## GaCuSiO4 (Cc, monoclinic), (001)-plane biaxial strain: +3%, cell clamped out of plane
DFT-PBE results
strain-induced change in total energy: 12.39 meV atom⁻¹
average in-plane normal stress (+ tensile, − compressive): 5.203 GPa

## V2NbTa3N6 (P321, trigonal), (0001)-plane biaxial strain: +1.6%, cell clamped out of plane
DFT-PBEsol results
strain-induced change in total energy: 12.08 meV atom⁻¹
average in-plane normal stress (+ tensile, − compressive): 11.33 GPa

## CdZnS2 (Pm), -0.75% biaxial strain in the (001) plane
Stillinger-Weber (force field) results
strain-induced change in total energy: 1.131 meV atom⁻¹
average in-plane normal stress (+ tensile, − compressive): -1.111 GPa

## CrTi2HfN4 (Pmmm), +2% biaxial strain in the (001) plane
MACE-MPA-0 (machine-learned potential) results
strain-induced change in total energy: 9.005 meV atom⁻¹
average in-plane normal stress (+ tensile, − compressive): 7.117 GPa